Compound, Case, Method, Remark, Result
pristine amorphous InGaZnO4, "band of the Al-C stretch of CH3 bonded to Al (mixed with the motion of the slab's own bonds; one mode per cell) at the reacting site after the step AlMe2* → AlMe* + Me* (earlier: AlMe3 monomer dissociates at its bond to Me), 1.2 nm² cell", rev-vdW-DF2, "one small patch, and a learned potential made the glass; the product may have lower forms", average bond length for the stretching mode 1.948 Å
α-cristobalite SiO2(101) with 4.9 single silanols per nm², "band of the antisymmetric C-H stretch of CH3 bonded to N (the lower in wavenumber of 2 such; 7 modes per cell) at the reacting site after the step Mg-O-H* + Hf(NMe2)4 → Mg-O-Hf(NMe2)3* + HNMe2 (earlier: MgCp2 binds at O-H and loses Cp as CpH, then H2O replaces the grafted group's Cp with OH, releasing CpH), 1.6 nm² cell", rev-vdW-DF2, the product may have lower forms, average bond length for the stretching mode 1.110 Å
hydroxylated α-Al2O3(0001) surface with 15.3 bridging OH groups per nm², "band of the O-H stretch of weakly hydrogen-bonded OH bonded to two Al (the higher in wavenumber of 2 such; 2 modes per cell) at the reacting site after the step Ru(chd)(CO)3 → Ru(chd)(CO)2* + CO (chd = 1,3-cyclohexadiene), 1.4 nm² cell", r2SCAN+rVV10, the product may have lower forms, "average bond length for the stretching mode 0.957 Å; interatomic force constant along the bond axis, from the Cartesian Hessian 50.7 eV/Å²; hydrogen-bonding distance r(H···C) 2.41 Å"
otherwise H-terminated Si(110), "band of the Si-H stretch of SiH bonded to three Si (one mode per cell) beside the reacting site before the step SnH4(g) → SnH3* + H* (at two bonded surface atoms (bare Si and bare Si)), 1.3 nm² cell", r2SCAN+rVV10, -, "average bond length for the stretching mode 1.496 Å; interatomic force constant along the bond axis, from the Cartesian Hessian 15.7 eV/Å²"
amorphous Si3N4 with 4.3 NH2 and 4.3 NH per nm², "band of the N-H stretch of NH bonded to two Si (one mode per cell) at the reacting site before the step N-H* + SiMe3(NMe2) → N-SiMe3* + HNMe2, 1.2 nm² cell", rev-vdW-DF2, "one small patch, and a learned potential made the glass", average bond length for the stretching mode 1.020 Å
amorphous HfO2 with 6.7 OH per nm², "band of the antisymmetric Hf-O stretch of OH bonded to two Hf (mixed with the Hf-O stretch of O bonded to two Hf; the lower in wavenumber of 2 such; 2 modes per cell) at the reacting site after the step O-HfCl3* + H2O → O-HfCl2(OH)* + HCl (earlier: HfCl4 binds at O-H and loses Cl as HCl), 1.2 nm² cell", PBEsol, "one small patch, and a learned potential made the glass; the product may have lower forms", average bond length for the stretching mode 2.152 Å
bare Ru(0001), "band of the symmetric Ru-Si stretch of SiH bonded to three Ru (one mode per cell) at the reacting site before the step SiH2* → SiH* + H* (earlier: SiH4 dissociates at its bond to H, then the fragment gives H to the face), 1.0 nm² cell", PBEsol, "one H had left the Si atom beforehand, which the equation doesn't show", average bond length for the stretching mode 2.352 Å
"hydroxylated hexagonal La2O3(0001), with 10.0 OH per nm²", "band of the O-H stretch of hydrogen-bonded OH bonded to three La (one mode per cell) at the reacting site after the step O-H* + MoO2Cl2 → O-MoO2Cl* + HCl, 1.2 nm² cell", PBEsol, one of several forms of this termination; the product may have lower forms, average bond length for the stretching mode 0.980 Å